Formula & Space group & System & Theory & Remark & Result \\
\hline
reaction Ti(CH3)2Cp2* → Ti(CH2)(CH3)Cp2* + H* on Si/Ti-terminated C54-TiSi2(131) (axes a < b < c) & - & - & optB88-vdW//rev-vdW-DF2 & the same calculation in rev-vdW-DF2 missed its lab check; the barrier may be too low, as DFT didn't follow the whole path & E$_a$ from the adsorbed reactant 0.81 eV; E$_{TS}$ relative to the gas-phase reactant -1.14 eV \\
H$_2$O on acac-precovered Rh(211) (1.7 acac/nm²) & - & 1.78 nm² cell, acac: acetylacetonate & r2SCAN+rVV10//rev-vdW-DF2 & the same calculation in rev-vdW-DF2 missed its lab check on clean surfaces; the slab's lower magnetic state isn't used; the clean surface's cell may differ in width & E$_{ads}$ − E$_{ads}$(clean surface), positive if weaker -0.23 eV \\
Ag at the coincidence interface of Rh(111) with cubic (3C) SiC(111) terminated by Si & - & one solute atom per 0.75 nm², matched at 4:3 surface cells, rotated by 30°, SiC strained by 0.7% and 0.7% & PBEsol & not checked against measurements; an idealized interface, with no sites tried inside the SiC & min E$_{seg}$ vs. substitutional solute in bulk Rh (E$_{seg}$ < 0: segregation favored) -0.35 eV \\
In-Ga-Zn oxide (amorphous, 2:1:3 metal atomic ratio) & - & O atom (bonded to 1 In, 1 Ga and 2 Zn; 3.15 Å from the defect) at an O vacancy holding one H (charge -1; as H on metal; the missing O was bonded to 2 In and 1 Ga; nearest metals In at 1.9 Å, Ga at 1.9 Å, In at 2.4 Å, Zn at 2.6 Å and Zn at 3.3 Å) & HSE06 on r2SCAN geometries & such values missed their lab check; a learned potential made the glass; it may ionize in a larger cell; metals trap two of the electrons, and in HSE06 such forms are almost never as stable as charge +1 & ¹⁷O quadrupole coupling constant (C_Q) -3.06 MHz \\
In-Ga-Zn oxide (amorphous, 1:2:1 metal atomic ratio) & - & O atom (bonded to 3 Ga; 3.82 Å from the defect) at interstitial H (charge +1; as a hydroxyl; nearest metals Ga at 2.5 Å, Ga at 2.5 Å, Zn at 2.9 Å, In at 3.0 Å and In at 4.0 Å) & r2SCAN & such values missed their lab check; a learned potential made the glass; includes a lasting rearrangement of the glass & ¹⁷O quadrupole coupling constant (C_Q) 5.67 MHz; asymmetry parameter η of the electric field gradient tensor 0.59 \\
interstitial F near the a-SiO$_2$/a-InGaZnO$_4$ interface & - & 1.7 Å into the amorphous InGaZnO4 from interface 2, bonded to 1 Ga + 1 Zn at charge +1, bonded to 1 In + 1 Zn at charge -1, Fermi level at the VBM of amorphous InGaZnO4, against F2 molecules & r2SCAN & one site in one model; its depth differs with its charge; not checked against measurements & formation energy of the -1 charge state -1.31 eV \\
beta-Ga2O3 & C2/m & Be on Ga's site next to interstitial H, in its lowest form at each charge & r2SCAN & one charge would lose its carrier to a band; not checked against measurements & (+/0) level relative to the valence band maximum -0.10 eV; rate of change with pressure of E$_T$ − E$_V$ for the (+1/0) level -9 meV/GPa; rate of change with pressure of E$_C$ − E$_T$ for the (+1/0) level 54 meV/GPa \\
H at an interstitial site near the interface of h-BN on monolayer WSe$_2$ & - & 0.5 Å into the monolayer WSe2 from interface 2, bonded to 1 N at charge +1, bonded to 1 B at charge -1, Fermi level at the VBM of monolayer WSe2, against H2 molecules & HSE06+D3(BJ) & one site in one model; not converged with the cell's size; not checked against measurements & formation energy of the -1 charge state 2.94 eV \\
clean W(110) surface & - & Cl atom (bonded to Ta, and to W of the surface; one of 2 alike) of intact adsorbed TaCl5, coverage 0.88 per nm² & r2SCAN ΔSCF on r2SCAN+rVV10 geometries & its lab check passed, but had no case like this; partly dissociated, with a bond stretched by over 18%; at best metastable, as a reacted form is lower & E$_B$(Cl 2p3/2) (E$_F$ = 0, calibrated to one experimental line) 199.22 eV \\
vapor-phase conversion of ReCl$_5$ and SiH(CH$_3$)$_3$ into ReHCl$_4$ and SiCl(CH$_3$)$_3$ by exchange of ligands & - & - & transition-state theory with Eckart tunneling on r2SCAN-D4//ωB97X-D3(BJ) & not checked against measurements; strong spin-orbit coupling is left out & common logarithm of the high-pressure limiting rate coefficient in cm³ molecule⁻¹ s⁻¹ at 100 °C -17.1; common logarithm of the high-pressure limiting rate coefficient in cm³ molecule⁻¹ s⁻¹ at 200 °C -16.6; common logarithm of the high-pressure limiting rate coefficient in cm³ molecule⁻¹ s⁻¹ at 300 °C -16.3; common logarithm of the high-pressure limiting rate coefficient in cm³ molecule⁻¹ s⁻¹ at 400 °C -16.0 \\
initial complex formed between ScBr$_3$ and CH$_3$CH$_2$OH in the gas phase before protolytic cleavage to Sc(CH$_3$CH$_2$O)Br$_2$ and HBr & - & singlet & PBE0-D3(BJ)//ωB97X-D3(BJ) & not checked against measurements & ΔH(298 K) relative to separated reactants -144.3 kJ/mol \\
NH$_2$/NH-terminated β-Si$_3$N$_4$(0001) (6.0 NH$_2$ nm⁻², 6.0 NH nm⁻²) & - & band of the rock of CH3 bonded to N (mixed with the antisymmetric deformation of CH3 bonded to N; the highest in wavenumber of 3 such; one mode per cell) at the reacting site after the step N-H* + Mo(NtBu)2(NMe2)2 → N-Mo(NtBu)2(NMe2)* + HNMe2, 1.5 nm² cell & PBEsol & not checked against measurements; the product may have lower forms & I$_{IR}$ per cell (E ⊥ surface) 0.6 km/mol \\
amorphous In-Zn oxide (In:Zn = 1:5) & - & O atom (neighbours Zn at 1.91 Å (which has 4 O), Zn at 1.98 Å (5 O), Zn at 2.05 Å (5 O), In at 2.21 Å (6 O); 3.62 Å from the defect) at an O vacancy holding two H (charge 0; as two H on metals; the missing O was bonded to 2 In and 2 Zn; nearest metals Zn at 1.9 Å, In at 2.2 Å, In at 2.5 Å, Zn at 2.7 Å and Zn at 3.6 Å) & r2SCAN ΔSCF & not checked against measurements; a learned potential made the glass & O 1s core-level shift (CLS) from the mean O binding energy in the pristine film -0.42 eV \\
bare ZrN(100) & - & ordered monolayer of the amine C4H11N (R-NH2 → RNH2*, R = butyl) & optB88-vdW on rev-vdW-DF2 geometries & this kind of calculation missed its lab check & energetically most favorable coverage on a per-molecule basis (out of 3.18, 3.82 and 4.77) 3.18 molecules/nm² \\
amorphous In$_2$O$_3$ (a-In$_2$O$_3$) & - & O atom (bonded to 4 In; 2.60 Å from the defect) at an O vacancy holding two H (charge +2; as one H on metal and a hydroxyl; the missing O was bonded to 4 In; nearest metals In at 2.1 Å, In at 2.1 Å, In at 2.4 Å, In at 2.6 Å and In at 3.5 Å) & r2SCAN & not checked against measurements; a learned potential made the glass; without the cell's charged background, about 0.2 eV higher per unit of positive charge; with the core hole its sign may differ & ΔE$_B$(O 1s, initial state) with respect to the pristine-film O average 0.82 eV; O 1s binding energy shift in the initial-state approximation, relative to the same atom without the defect 0.24 eV \\
In-Ga-Zn oxide (amorphous, 3:2:1 metal atomic ratio) & - & O atom (bonded to 3 In and 1 Ga; 3.38 Å from the defect) at interstitial H (charge -1; as H on metal; nearest metals Ga at 1.6 Å, Ga at 2.9 Å, In at 3.0 Å, Zn at 3.5 Å and Ga at 3.5 Å) & r2SCAN & such values missed their lab check; a learned potential made the glass; usually not the lowest form at this charge & ¹⁷O quadrupole coupling constant (C_Q) 3.75 MHz; asymmetry parameter η of the electric field gradient tensor 0.77 \\